Computed values

At the rev-vdW-DF2 level, a sheet of Cr4S3OBr4 (remark: doubtful: it includes the strain energy of another functional's geometry) shows a mixing energy relative to isostructural CrSBr and CrOBr sheets of 70.16 meV/atom.

According to rev-vdW-DF2, a nanosheet of Cr₄SO₃Br₄ (remark: doubtful: it includes the strain energy of another functional's geometry) has a mixing energy relative to isostructural CrSBr and CrOBr sheets of 85.42 meV/atom.